{"formula": "SiO2(101) (α-cristobalite, 4.9 single silanols/nm²)", "case": "band of the O-H stretch of OH bonded to Hf (the highest in wavenumber of 3 such; one mode per cell) at the reacting site before the step Hf-O-H* + GaMe3 → Hf-O-GaMe2* + CH4 (earlier: HfCl4 binds at O-H and loses Cl as HCl, then H2O replaces the grafted group's Cl with OH, releasing HCl (three times)), cell area 1.6 nm²", "xc": "r2SCAN+rVV10", "average bond length for the stretching mode [Å]": 0.954, "axial component of the bond's Cartesian interatomic force constant [eV/Å²]": 53.3}